Calculated properties

At the scalar-relativistic r2SCAN level, an isolated pair of neutral Ru and Sb atoms (lowest electronic state found, positive if the Sb end is positive) shows a dipole moment (1.4 Å apart) of 1.48 D, a dipole moment (1.5 Å apart) of 0.81 D, a dipole moment (1.6 Å apart) of 0.18 D, a dipole moment (1.8 Å apart) of -0.23 D, a dipole moment (2 Å apart) of -0.47 D and a dipole moment (2.2 Å apart) of -0.78 D. According to scalar-relativistic r2SCAN, an isolated Ag⁰–Au⁰ atom pair (positive sign corresponds to δ+ on Au, lowest electronic state obtained) has a dipole moment (1.5 Å apart) of 0.45 D, a dipole moment (1.6 Å apart) of -0.24 D, a dipole moment (1.8 Å apart) of -1.19 D, a dipole moment (2 Å apart) of -1.71 D, a dipole moment (2.2 Å apart) of -2.09 D and a dipole moment (2.4 Å apart) of -2.43 D. According to scalar-relativistic r2SCAN, an isolated pair of neutral Mn and Ta atoms (lowest electronic state found, positive if the Ta end is positive) has a dipole moment (1.3 Å apart) of -0.55 D, a dipole moment (1.4 Å apart) of -0.74 D, a dipole moment (1.5 Å apart) of -0.95 D, a dipole moment (1.6 Å apart) of -0.90 D, a dipole moment (1.8 Å apart) of -0.14 D and a dipole moment (2 Å apart) of 0.23 D. At the ωB97M-V without VV10//ωB97X-D3(BJ) level, gaseous GeH2I (name: iodogermyl radical) shows a dipole moment of 1.39 D. According to ωB97X-D3(BJ), gaseous SiHCl2(CH2CH2CH3) has a dipole moment of 2.13 D. According to scalar-relativistic r2SCAN, an isolated Ga⁰–I⁰ atom pair (positive sign corresponds to δ+ on I, lowest electronic state obtained) has a dipole moment (0.3 Å apart) of -1.77 D, a dipole moment (0.35 Å apart) of -1.57 D, a dipole moment (0.4 Å apart) of -0.67 D, a dipole moment (0.45 Å apart) of -0.96 D, a dipole moment (0.5 Å apart) of -0.91 D and a dipole moment (0.6 Å apart) of -4.25 D. At the scalar-relativistic r2SCAN level, an isolated S⁰–Nb⁰ atom pair (positive sign corresponds to δ+ on Nb, lowest electronic state obtained) shows a dipole moment (1.1 Å apart) of 1.04 D, a dipole moment (1.2 Å apart) of -1.66 D, a dipole moment (1.3 Å apart) of -0.41 D, a dipole moment (1.4 Å apart) of 0.39 D, a dipole moment (1.5 Å apart) of 1.11 D and a dipole moment (1.6 Å apart) of 1.72 D. According to PBE0-D3(BJ), gaseous Bi(vinyl)Cl2 has a dipole moment of 3.80 D, a HOMO energy of -7.80 eV, a computed HOMO-LUMO gap of 5.67 eV, a zero-point energy of 114.5 kJ/mol, a standard entropy at 298 K of 385 J/(mol K) and a harmonic wavenumber of the strongest infrared band of 320 cm-1. According to scalar-relativistic r2SCAN, an isolated K⁰–Kr⁰ atom pair (positive sign corresponds to δ+ on Kr, lowest electronic state obtained) has a dipole moment (3.25 Å apart) of 1.96 D and a dipole moment (3.5 Å apart) of 1.64 D. At the rev-vdW-DF2 level, gaseous Sc(C7H9O2)3 (C7H9O2 has SMILES CC(=O)C1=C([O-])CCC1) (from the crystal with space group P21/c, 4 formula units per primitive cell, hypothetical packing copied from the Al analogue) shows a dipole moment of 0.76 D and a mean Sc-O bond length of 2.107 Å. At the ωB97M-V without VV10//ωB97X-D3(BJ) level, gaseous c-C4H3F5 (name: 1,1,2,2,3-pentafluorocyclobutane) shows a dipole moment of 2.49 D and a mean static electronic polarizability of 7.50 Å³. At the ωB97X-D3(BJ) level, gaseous SiHF3 shows a dipole moment of 1.33 D.